optB88-vdW//r2SCAN+rVV10 run on hydroxylated wurtzite ZnO(0001), with 5.6 bridging OH per nm², reaction [C6H6N]* + MoO2Cl2 → Cl* + [C6H6N]MoO2Cl at a full inhibitor layer of aniline (bound by aniline + OH* → C6H6N* + H2O; 4.9 per nm²), 1.44 nm² cell (remark: not checked against measurements; other bonds change too; the polar slab has an unscreened field) finished: ΔE, separated reactants → separated products = -0.62 eV
rev-vdW-DF2//r2SCAN+rVV10 run on TiN(111) capped by 1 ML O in the next-layer N positions, with one in three O bearing H, methoxo(methyl)bis(methylcyclopentadienyl)hafnium adsorbed, 1.62 nm² cell (remark: not checked against measurements) finished: energy of molecular adsorption, with negative values meaning bound = -1.12 eV
transition-state theory on optB88-vdW//r2SCAN+rVV10 run on non-crystalline HfO2 with 6.7 surface OH groups per square nanometer, reaction Hf(NMe2)4 → HfC8H24N4(H)* (in which the surface's O-H bond parts, with what it took from the surface in brackets; Hf(NMe2)4 = tetrakis(dimethylamido)hafnium) at a full inhibitor layer of CF3C2H4SH (bound by CF3C2H4SH + OH* → C3H4SF3* + H2O; 3.3 per nm²), 1.19 nm² cell, gas at 10 Pa (remark: not checked against measurements; from a constrained structure, not a true saddle; one patch of a glass that a learned potential made; the product can fall back, so it assumes a further step that takes 1 s; with estimated vibrations) finished: lg(r_net / s⁻¹) per site, competing pathways excluded, T = 150 °C = -2.6, lg(r_net / s⁻¹) per site, competing pathways excluded, T = 250 °C = -6.1, lg(r_net / s⁻¹) per site, competing pathways excluded, T = 350 °C = -8.4
transition-state theory on optB88-vdW//r2SCAN+rVV10 (no better than guessing on published processes) run on Si0.5Ge0.5(100)-(2×1), with one H on each dimer atom versus amorphous HfO2 with 6.7 OH per nm², initial uptake of MoO2Cl2 with no inhibitor, precursor at 10 Pa (remark: r2SCAN+rVV10 missed its lab check on sticking probabilities; first steps on ideal surfaces, not a film's selectivity; one patch of a glass that a learned potential made; the limits are for a further step that takes 1 s or no time; this approach missed its lab check on selectivity) finished: lower bound on log10 S at 250 °C (S being the uptake rate on H-terminated SiGe divided by that on HfO2) = -8.6, lower bound on log10 S at 400 °C (S being the uptake rate on H-terminated SiGe divided by that on HfO2) = -8.5, lower bound on log10 S at 550 °C (S being the uptake rate on H-terminated SiGe divided by that on HfO2) = -7.5, upper limit at 250 °C of the common logarithm of the rate of uptake on SiGe with H termination normalised to that on HfO2 = -6.2, upper limit at 400 °C of the common logarithm of the rate of uptake on SiGe with H termination normalised to that on HfO2 = -5.8, upper limit at 550 °C of the common logarithm of the rate of uptake on SiGe with H termination normalised to that on HfO2 = -5.4